Simulation summary

According to rev-vdW-DF2, NH3* dissociation to NH2* + H* on NH/Ir(211) with 9.1 NH species/nm² (surface cell area 1.09 nm²) (remark: not checked against measurements; the layer rearranges into a higher form than its reference, and a lower one may exist) has a ΔEr (each adsorbed species calculated separately) of 0.45 eV.

According to hybrid DFT (HSE06), substitutional Cd on the Mo site (CdMo) in 2H-MoSe2 (each chemical potential set to the energy per atom of the pure element) (remark: a hybrid suits this metal reservoir poorly; not checked against measurements) has a formation energy (EF = Eg/2) of 4.80 eV, a q minimizing the formation energy E_f(q) at EF = Eg/2 above the VBM of -1 e, an E_form at the VBM (q = 0) of 5.29 eV, an E_form at the VBM (q = -1) of 5.50 eV and an E_form at the VBM (q = -2) of 6.64 eV.

According to HSE06-D3(BJ)//r2SCAN+rVV10 with a CCSD(T) cluster correction, the etch step (*O)3SiF + HCl(g) + H2O(g) → (*O)2SiClF + *OH + H2O(g) (HCl breaking the Si-O back bond, with H2O as the proton's relay) on amorphous SiO2 with a surface OH density of 4.1 nm⁻² (central Si with r(Si–F) = 1.58 Å and r(Si–O) = 1.60, 1.61, 1.63 Å before reaction, scissile bond 1.63 Å, A_cell = 1.45 nm²) (remark: r2SCAN+rVV10 missed its lab check on barriers; a lower path may exist; one patch of a glass that a learned potential made; one site of one small amorphous model; the reference surface relaxed to a lower form; the surface is metastable, as it has a lower form) has an E(TS) − E(separated reactants) of 0.41 eV.

According to PBEsol ΔSCF on r2SCAN+rVV10 geometries, a surface Ta atom (bonded to 10 Ta, and to 2 C and O of the adsorbate; level with the adsorbate-free surface's top heavy atom) beside the adsorbed product of the step Mo(CO)6 → Mo(CO)5* + CO* on adsorbate-free Ta (110) facet (0.81 nm⁻² coverage) (remark: its lab check passed, but had no case like this; the product may have lower forms) has a Ta 4f7/2 BE (vs. EF, one-point calibration to experiment) of 22.06 eV and a tantalum 4f7/2 core-electron binding energy shift (ΔCEBE) from the same level in the substrate of 0.49 eV.

At the transition-state theory on r2SCAN+rVV10 level, a single Co adatom on Ag(110) (remark: this method missed its lab check on barriers; the adatom is metastable, as it's lower once it enters or rearranges the surface) shows a rate constant k_hop(25 °C) per path, second easiest direction of 7.2e-11 s⁻¹, a rate constant k_hop(100 °C) per path, second easiest direction of 2.6e-06 s⁻¹, a rate constant k_hop(250 °C) per path, second easiest direction of 0.42 s⁻¹ and a rate constant k_hop(400 °C) per path, second easiest direction of 320 s⁻¹.

According to rev-vdW-DF2, an ordered monolayer of the phosphonic acid C8H19O3P (R-PO(OH)2 → RPO3H* + H*, R = octyl, H* on a surface anion) on bare β-Ga2O3(010) (2.91 molecules per nm², 2 per cell) (remark: protons moved, so the layer isn't quite the equation's product; includes a rearrangement of the surface) has a gauche defect count of the molecular tails of 0 per cell, a mean count of surface attachment bonds of 2.5 per molecule and a mean d(O_mol–Ga_surf) of 2.00 Å.

At the r2SCAN with semicore states level, an O atom (bonded to 2 In and 2 Zn at 1.96 to 2.24 Å) in amorphous In-Zn oxide (In:Zn = 1:2) (defect-free, quenched sample 3) (remark: such values missed their lab check; a learned potential made the glass) shows a ¹⁷O QCC (C_Q) of 2.73 MHz.

According to RPBE//r2SCAN+rVV10, the etch step (*C)3CH + CF3(g) → (*C)3C• + CHF3(g) (CF3• taking H) on diamond(111) bearing one H atom on each of its top C atoms (0.88 nm² surface cell) (remark: r2SCAN+rVV10 missed its lab check on barriers; semilocal DFT tends to lower or remove radicals' barriers) has an activation energy from the adsorbed state of 0.34 eV, an E(TS) − E(separated reactants) of 0.40 eV, a backward activation energy Ea,b (adsorbed products as reference) of 0.70 eV and a largest forward energy span between any two states of the reaction profile, including desorption of 0.40 eV.

According to HSE06 ΔSCF on r2SCAN+rVV10 geometries, an N atom (in C6H17HfN2O; bonded to 2 C and Hf; one of 2 alike) of the adsorbed product of the step O-Hf(NEtMe)3* + H2O → O-Hf(NEtMe)2(OH)* + HNEtMe (earlier: Hf(NEtMe)4 binds at O-H and loses NEtMe as HNEtMe) on amorphous Ta2O5 with 4.7 OH per nm² (coverage 0.79 per nm²) (remark: its lab check passed, but had no case like this; one small patch, and a learned potential made the glass; the surface is metastable, as it has a lower form; the product may have lower forms) has a N 1s core-level binding energy (CLBE, from the surface's pre-adsorption vacuum level, aligned to one measured peak) of 402.13 eV.

According to r2SCAN+rVV10, Mg,W-codoped polar orthorhombic Hf0.5Zr0.5O2 (Pca2₁) with 3.12% Mg and 3.12% W on the cation sites (cell relaxed to zero stress, single Hf15Zr15MgWO64 SQS, all units switched together through Pbcm, oxygen penetrating the cation planes) (remark: not checked against measurements) has a ferroelectric switching barrier of 146.5 meV per formula unit, an energy difference between the reversed and initial states at fixed dopant positions of -0.1 meV per formula unit and a spontaneous polarisation along c, taken as half the switched charge of 68.5 μC/cm².

At the DD-PBE0 level, oxygen interstitial in a-In2O3 (site hosting a peroxo group at defect charge 0, one O bound to two In (2.21, 2.42 Å) and the other to three In (2.25, 2.32, 2.56 Å)) (remark: a learned potential made the glass; not checked against measurements, and a related check on crystals missed; a single hole may be bound too weakly; one site in one model) shows an effective correlation energy U of -0.36 eV.

According to HSE06 ΔSCF on r2SCAN geometries, a Zn atom (with a share of the trapped electrons; neighbours O at 1.95, 2.08 and 2.13 Å; nearest metal Ga at 2.40 Å; 1.39 Å from the defect) at an O vacancy (charge 0; the missing O was bonded to 2 Ga and 1 Zn; nearest metals Zn at 1.4 Å, Ga at 1.7 Å, Ga at 3.0 Å, Ga at 3.1 Å and Ga at 3.4 Å) in amorphous Ga-Zn oxide (Ga:Zn = 1:1) (remark: not checked against measurements; a learned potential made the glass) has a Zn 2p XPS binding energy shift vs. the mean over Zn atoms in the defect-free film of -0.33 eV.